Calculated properties

With r2SCAN meta-GGA, we obtain for the (001) surface of tetragonal PrNi2P2 (I4/mmm, tetragonal) (terminated by half a plane of Pr over P) a change in distance of the outermost Pr atoms from the slab midplane on relaxation of -0.22 Å.
With r2SCAN meta-GGA, we obtain for the (100) surface of monoclinic NaMoSbO5 (P2_1/c, monoclinic) (terminated by O over Na) a change in distance of the outermost O atoms from the slab midplane on relaxation of -0.18 Å.
With r2SCAN+rVV10, we obtain for the (110) surface of BaSr3Bi2O (I4mm) (ending in half a plane of Sr over BaSrBi2O) a change in distance of the outermost Sr atoms from the slab midplane on relaxation of -0.30 Å.
With r2SCAN+U, we obtain for the (20-1) surface of monoclinic Ba2VO(PO4)2 (C2/c, monoclinic) (terminated by half a plane of Ba2O2 over OP, 2 O, VO, 2 O, OP, Ba2O2 and OP) a change in distance of the outermost Ba atoms from the slab midplane on relaxation of -0.30 Å and a change in distance of the outermost O atoms from the slab midplane on relaxation of 0.02 Å.
With r2SCAN meta-GGA, we obtain for the (001) surface of Sr2CoScAsO3 (P4/nmm) (ending in O over Sr) a change in distance of the outermost O atoms from the slab midplane on relaxation of -0.01 Å.
With r2SCAN meta-GGA, we obtain for the (101) surface of orthorhombic ErNiGa (Pnma, orthorhombic) (terminated by Er over ErNi) a change in distance of the outermost Er atoms from the slab midplane on relaxation of -0.17 Å.
Calculations on the (100) surface of Ba2ZnGe2OS6 (P-421m) (ending in S over Ba) with r2SCAN meta-GGA yield a change in distance of the outermost S atoms from the slab midplane on relaxation of -0.30 Å.
With r2SCAN meta-GGA, we obtain for the (110) surface of orthorhombic Mg2GaSbN4 (Pmn2_1, orthorhombic) (terminated by GaN over MgN) a change in distance of the outermost N atoms from the slab midplane on relaxation of 0.02 Å and a change in distance of the outermost Ga atoms from the slab midplane on relaxation of -0.33 Å.
Calculations on the (100) surface of cubic Ca4Rh3H12 (Im-3m, cubic) (terminated by half a plane of Ca4H2 over H) with r2SCAN meta-GGA yield a change in distance of the outermost Ca atoms from the slab midplane on relaxation of -0.31 Å and a change in distance of the outermost H atoms from the slab midplane on relaxation of -0.09 Å.
With r2SCAN meta-GGA, we obtain for the (110) surface of cubic Bi12GeO20 (I23, cubic) (terminated by half a plane of Bi over 3 O) a change in distance of the outermost Bi atoms from the slab midplane on relaxation of -0.30 Å.
With r2SCAN meta-GGA, we obtain for the (10-1) surface of monoclinic HfZr5C6 (C2/m, monoclinic) (terminated by HfZr5C6 over HfZr5C6) a change in distance of the outermost C atoms from the slab midplane on relaxation of -0.02 Å, a change in distance of the outermost Zr atoms from the slab midplane on relaxation of -0.08 Å and a change in distance of the outermost Hf atoms from the slab midplane on relaxation of -0.12 Å.
Calculations on the (001) surface of monoclinic PdAu4 (C2/m, monoclinic) (terminated by Au over Au and Pd) with r2SCAN meta-GGA yield a change in distance of the outermost Au atoms from the slab midplane on relaxation of -0.18 Å.
With r2SCAN meta-GGA, we obtain for the (10-1) surface of monoclinic Sr2SiS4 (P2_1/m, monoclinic) (terminated by Sr over S) a change in distance of the outermost Sr atoms from the slab midplane on relaxation of -0.24 Å.
Calculations on the (01-12) surface of BaNi2(AsO4)2 (R-3) (ending in O over Ni) with r2SCAN+U yield a change in distance of the outermost O atoms from the slab midplane on relaxation of 0.00 Å.
With r2SCAN+U, we obtain for the (001) surface of orthorhombic PbCrO(BO3) (Pnma, orthorhombic) (terminated by Pb over B, 2 O and O) a change in distance of the outermost Pb atoms from the slab midplane on relaxation of -0.15 Å.
Calculations on the (100) surface of MoO(HSO4)(SO4) (P21/c) (ending in O over O and S) with r2SCAN+U+rVV10 yield a change in distance of the outermost O atoms from the slab midplane on relaxation of 0.01 Å.
Calculations on the (20-1) surface of monoclinic Cu2HfTe3 (C2/m, monoclinic) (terminated by Te over Te and Hf) with r2SCAN meta-GGA yield a change in distance of the outermost Te atoms from the slab midplane on relaxation of 0.02 Å.
With r2SCAN meta-GGA, we obtain for the (100) surface of orthorhombic ScPtSi (Pnma, orthorhombic) (terminated by half a plane of Sc over PtSi) a change in distance of the outermost Sc atoms from the slab midplane on relaxation of -0.33 Å.
With r2SCAN meta-GGA, we obtain for the (001) surface of monoclinic Ba3NF3 (P2_1/m, monoclinic) (terminated by F over Ba) a change in distance of the outermost F atoms from the slab midplane on relaxation of -0.16 Å.
With r2SCAN+rVV10, we obtain for the (110) surface of rock-salt praseodymium monoarsenide (terminated by half a plane of PrAs over PrAs) a change in distance of the outermost Pr atoms from the slab midplane on relaxation of -0.22 Å and a change in distance of the outermost As atoms from the slab midplane on relaxation of -0.08 Å.
With r2SCAN+rVV10, we obtain for the (010) surface of monoclinic C6H8MnO4 (C2/c, monoclinic) (terminated by MnH2O2 over 2 H) a change in distance of the outermost H atoms from the slab midplane on relaxation of -0.01 Å, a change in distance of the outermost Mn atoms from the slab midplane on relaxation of -0.18 Å and a change in distance of the outermost O atoms from the slab midplane on relaxation of 0.00 Å.
With r2SCAN meta-GGA, we obtain for the (001) surface of orthorhombic UPdGe (Pnma, orthorhombic) (terminated by PdGe over U) a change in distance of the outermost Ge atoms from the slab midplane on relaxation of -0.01 Å and a change in distance of the outermost Pd atoms from the slab midplane on relaxation of -0.21 Å.
Calculations on the (10-10) surface of hexagonal Sr3GaN3 (P6_3/m, hexagonal) (terminated by Sr over N and Sr) with r2SCAN meta-GGA yield a change in distance of the outermost Sr atoms from the slab midplane on relaxation of -0.05 Å.
With r2SCAN meta-GGA, we obtain for the (110) surface of tetragonal YHfAu4 (P4/mmm, tetragonal) (terminated by YHfAu4 over YHfAu4) a change in distance of the outermost Y atoms from the slab midplane on relaxation of 0.24 Å and a change in distance of the outermost Hf atoms from the slab midplane on relaxation of -0.20 Å.
Calculations on the (001) surface of monoclinic Ba2LaTaO6 (C2/m, monoclinic) (terminated by half a plane of La over O) with r2SCAN meta-GGA yield a change in distance of the outermost La atoms from the slab midplane on relaxation of -0.21 Å.
With r2SCAN meta-GGA, we obtain for the (100) surface of monoclinic Y4C7 (P2_1/c, monoclinic) (terminated by C over C (out of YC), Y (out of YC), C, 2 Y, C, C (out of YC), Y (out of YC) and 2 C) a change in distance of the outermost C atoms from the slab midplane on relaxation of -0.25 Å.
With r2SCAN meta-GGA, we obtain for the (10-1) surface of Nb15MoO40F (C2) (ending in O over Nb (out of NbO), O, O (out of NbO), Nb (out of NbO), O, O (out of NbO), O, Nb (out of NbO), O, O (out of NbO), O and Nb) a change in distance of the outermost O atoms from the slab midplane on relaxation of 0.23 Å.
With r2SCAN meta-GGA, we obtain for the (102) surface of alpha-AgSbS2 (C2/c) (ending in S over S and Ag2Sb2) a change in distance of the outermost S atoms from the slab midplane on relaxation of -0.29 Å.
Calculations on the (111) surface of L12 Mn3Ir (Pm-3m, cubic) (terminated by Mn3Ir over Mn3Ir) with r2SCAN meta-GGA yield a change in distance of the outermost Ir atoms from the slab midplane on relaxation of -0.12 Å.
Calculations on the (011) surface of orthorhombic Sc2TeSe2 (Immm, orthorhombic) (terminated by Se over Sc) with r2SCAN+rVV10 yield a change in distance of the outermost Se atoms from the slab midplane on relaxation of -0.04 Å.
Calculations on the (10-10) surface of hexagonal SrPt3Al2 (P6/mmm, hexagonal) (terminated by half a plane of SrPt over Al) with r2SCAN meta-GGA yield a change in distance of the outermost Sr atoms from the slab midplane on relaxation of -0.20 Å and a change in distance of the outermost Pt atoms from the slab midplane on relaxation of -0.13 Å.
Calculations on the (110) surface of cubic MnSc2O4 (Fd-3m, cubic) (terminated by half a plane of O over half a plane of Sc, half a plane of O and MnScO2) with r2SCAN+U yield a change in distance of the outermost O atoms from the slab midplane on relaxation of -0.08 Å.